Computed values

Task: estimate the mBEEF result for Rh substituting for Co in CaCoSi (space group P4/nmm) (1 in 8) (remark: doubtful: it includes the strain energy of another functional's geometry).
Answer: substitution energy E_sub -1.1 eV

Task: estimate the r2SCAN+rVV10+SOC result for Rh at the Al position in tantalum aluminum carbide (Ta₃Al₂C) (space group #213) (1 in every 8 substituted) (remark: doubtful: it includes the strain energy of another functional's geometry).
Answer: substitution energy E_sub -1.1 eV

Task: estimate the r2SCAN result for Si substituting for As (next to 6 Rh and 3 Sc) in ScRhAs (space group P31m) (1 in 9).
Answer: substitution energy E_sub -0.7 eV

Q: What does r2SCAN+D3(BJ)-ATM give for Zr at the Ti position in Ruddlesden–Popper Ti₂Sr₃O₇ (space group #139) (1 in every 8 substituted)?
A: The substitution energy E_sub is -0.1 eV.

Task: estimate the MACE-MPA-0 (machine-learned potential) result for Sc at the Hf position in Hf₂Ni₃Cu₄ intermetallic (space group #12) (1 in every 8 substituted).
Answer: substitution energy E_sub 0.0 eV

Task: estimate the r2SCAN+SOC result for Si at the P position (site 2 of 2) in Al₃NPAs (space group #1) (1 in every 8 substituted) (remark: doubtful: it includes the strain energy of another functional's geometry).
Answer: substitution energy E_sub 2.5 eV

Q: What does r2SCAN+rVV10+SOC give for Bi at the Si position in scandium silicide (Sc₅Si₃) (space group #193) (1 in every 12 substituted) (remark: doubtful: it includes the strain energy of another functional's geometry)?
A: The substitution energy E_sub is 0.5 eV.

Task: estimate the HSE06 result for Hg at the Zn position in ZnBaP₂O₇ (space group #2) (1 in every 4 substituted).
Answer: substitution energy E_sub 3.0 eV